We ran r²SCAN on InPd2Ca [P6_3/mmc] and found that its Ca 3d partial density of states at the Fermi level per eV per Ca atom is 0.27, its Pd 4d partial density of states at the Fermi level per eV per Pd atom is 0.17, its In 5s partial density of states at the Fermi level per eV per In atom is 0.075 and its In 5p partial density of states at the Fermi level per eV per In atom is 0.62.
We ran r²SCAN on TiNi [I4/mmm] and found that its Ti 3d partial density of states at the Fermi level per eV per Ti atom is 1.17 and its Ni 3d partial density of states at the Fermi level per eV per Ni atom is 0.55.
When Ce4N2Te2S [C2/m] is calculated with r²SCAN, the Ce 5d partial density of states at the Fermi level per eV per Ce atom is 0.16, the Ce 4f partial density of states at the Fermi level per eV per Ce atom is 1.53, the N 2p partial density of states at the Fermi level per eV per N atom is 0.015, the Te 5s partial density of states at the Fermi level per eV per Te atom is 0.001, the Te 5p partial density of states at the Fermi level per eV per Te atom is 0.023 and the S 3p partial density of states at the Fermi level per eV per S atom is 0.010.
We ran r²SCAN on BaNiSi3 [Cmcm] and found that its Ba 5d partial density of states at the Fermi level per eV per Ba atom is 0.20, its Ni 3d partial density of states at the Fermi level per eV per Ni atom is 0.46 and its Si 3p partial density of states at the Fermi level per eV per Si atom is 0.31.
We ran r²SCAN on PdIrMg2 [P4/mmm] and found that its Ir 5d partial density of states at the Fermi level per eV per Ir atom is 0.42 and its Pd 4d partial density of states at the Fermi level per eV per Pd atom is 0.13.
We ran r2SCAN+rVV10 on In2TbPmTe4 [P2/m] and found that its Pm 5d partial density of states at the Fermi level per eV per Pm atom is 0.084, its Tb 5d partial density of states at the Fermi level per eV per Tb atom is 0.074, its In 5s partial density of states at the Fermi level per eV per In atom is 0.002, its In 5p partial density of states at the Fermi level per eV per In atom is 0.001, its Te 5s partial density of states at the Fermi level per eV per Te atom is 0.00 and its Te 5p partial density of states at the Fermi level per eV per Te atom is 0.006.
We ran r²SCAN on AgCuSc2 [P4/mmm] and found that its Sc 3d partial density of states at the Fermi level per eV per Sc atom is 0.83, its Cu 3d partial density of states at the Fermi level per eV per Cu atom is 0.12 and its Ag 4d partial density of states at the Fermi level per eV per Ag atom is 0.054.
When ZnNiMg [I4mm] is calculated with r²SCAN, the Ni 3d partial density of states at the Fermi level per eV per Ni atom is 0.66 and the Zn 3d partial density of states at the Fermi level per eV per Zn atom is 0.007.